Calculated properties

GaInZnO₄ [R3m], As_Ga center, ordered model, q = +2, n_def = 1×10²⁰ cm⁻³, T = 300 K, BTE-RTA without phonon-carrier scattering by r2SCAN + T-matrix and Boltzmann transport (remark: this method missed its lab check on dopants that give free carriers; the defect's scattering is probably a little low; the real, disordered material conducts heat much less well) => MFP at the 50% point of the phonon thermal conductivity accumulation function 190 nm